{"compound": "Co4N", "space_group": "Pm-3m", "method": "DFT-PBE", "average volume per atom [Å3/atom]": 10.4}
{"compound": "tetragonal SrLi4Te2Br2", "space_group": "P4/mmm", "system": "cell parameters taken from Li4SrSe2Br2", "method": "HSE06@PBE", "computed lowest direct bandgap [eV]": 3.392}